compound	symmetry	case	method	remark	result
the aqueous oxidation of the Si-Si bond of SiH(OSiH3)2-SiH3 (a cluster model of silicon's native oxide) by H2O2 with HF	-	3 further explicit waters, etchant at 1 mol/L, its parts already together, one-step oxidation	ωB97M-V/SMD//B3LYP-D4	this method missed its lab check	Gibbs energy of the reactant complex relative to the separated reactants (25 °C) 35.1 kJ/mol; Gibbs energy of the transition state relative to the separated reactants (2 Si-O bonds form, Si-Si breaks, O-O breaks and 4 H transfers, 25 °C) 108.5 kJ/mol; Gibbs energy of the product complex relative to the separated reactants (25 °C) -526.9 kJ/mol
AlN	-	S on the N site next to the N vacancy (S_{N}–V_{N}), lowest-energy configuration for each charge state	DD-r2SCAN	not checked against measurements	lowest principal value of the elastic dipole (positive if it expands the crystal) (charge 0) 12.9 eV; middle principal value of the elastic dipole (positive if it expands the crystal) (charge 0) 13.7 eV; highest principal value of the elastic dipole (positive if it expands the crystal) (charge 0) 27.6 eV
OH-terminated α-cristobalite SiO2(101) with 4.9 single Si-OH groups per nm²	-	gain peak (mostly the O-H stretch of OH bonded to Ru) in the infrared difference spectrum (after less before, reacting groups only, field normal to the surface, 20 cm-1 line width) of the step O-Ru(C5H5)(CO)2* + H2O → O-Ru(OH)(CO)2* + CpH (earlier: RuCpEt(CO)2 binds at O-H and loses Et as C2H6), lateral cell size 1.6 nm²	r2SCAN+rVV10	not checked against measurements; the product may have lower forms	infrared intensity gained (per cell, as that of one line of the same height) 9.3 km/mol
amorphous phase of In-Ga-Zn-O with 3:2:1 cation stoichiometry	-	O atom (of a hydroxyl; neighbours Ga at 1.92 Å (which has 4 O), In at 2.17 Å (6 O), In at 2.46 Å (6 O); H at 0.998 Å; 1.0 Å from the defect) at interstitial H (charge +1; as a hydroxyl; nearest metals Ga at 2.5 Å, In at 2.6 Å, Ga at 2.6 Å, In at 2.7 Å and In at 2.8 Å), 1 eV broadening, energies calibrated against the measured ZnO peak	r2SCAN with half a core hole	not checked against measurements; a learned potential made the glass	peak cross-section of the O K-edge absorption (1st of 2 peaks) 0.77 Mb; peak cross-section of the O K-edge absorption (2nd of 2 peaks) 2.05 Mb
the aqueous cleavage of the Si-O bond of Si(OSiH3)2F-OSiH3 (a cluster model of SiO2) by NH2OH (by its O)	-	3 further explicit waters, etchant at 1 mol/L, associative path	r2SCAN-D4/SMD//B3LYP-D4	this method missed its lab check; the change with temperature is unreliable	log10 of the Eyring rate per bond in s⁻¹ (80 °C, 1 mol/L of etchant) 0.7
TiN(111)/orthorhombic Hf0.5Zr0.5O2/TiN(111) stack with 5.6 additional O atoms per nm²	-	O atom (bonded to 2 Hf at 2.02 to 2.15 Å and 1 Zr at 2.03 Å; 3.1 Å from the defect's centre; 4.2 Å into the orthorhombic Hf0.5Zr0.5O2 from the electrode's outer plane that the polarization points away from) at Si on Zr's site (3.2 Å into the orthorhombic Hf0.5Zr0.5O2 from the electrode's outer plane that the polarization points away from) in a stack	PBEsol ΔSCF on r2SCAN geometries	atoms' shifts narrowly missed their lab check; one small model of the interface; the oxide has a head-to-head domain wall; the shift's zero is unsure by a few tenths of an eV	core-level O 1s binding-energy shift (relative to the mean line 3 to 5.5 Å from the metal in the orthorhombic Hf0.5Zr0.5O2 without the defect) -0.60 eV; initial-state part of the O 1s shift (relative to the mean line 3 to 5.5 Å from the metal in the orthorhombic Hf0.5Zr0.5O2 without the defect) -0.72 eV; final-state (screening) part of the O 1s shift (relative to the mean line 3 to 5.5 Å from the metal in the orthorhombic Hf0.5Zr0.5O2 without the defect) 0.12 eV
monoclinic HfO2	P2_1/c, #14	Ca on the Hf site next to N on the O site (Ca_{Hf}–N_{O}), charge 0, spin 1/2, on the O site with 3 Hf at a mean 2.08 Å, about C1 symmetry, nucleus: O with 4 Hf at 2.15 to 2.27 Å, 3.6 Å from the atom with the most spin	r2SCAN on HSE06 geometries	in a test radical the isotropic part was over 25% off the all-electron value	isotropic ¹⁷O hyperfine coupling a -3.23 MHz; axial ¹⁷O hyperfine coupling b (A∥ = a + 2b) -1.03 MHz
BiSbTe3	P2/m, #10	C on the Bi site (C_{Bi}), alloy with ordered site occupancies	DD-RSH-CAM	an unsure finite-size correction; spin-orbit coupling matters here, and is left out; a charge may not be stable; this method missed its lab check	transition level above valence band (+1/0) 0.17 eV; transition level below conduction band (+1/0) 0.30 eV; transition level above valence band (0/-1) 0.32 eV; transition level below conduction band (0/-1) 0.15 eV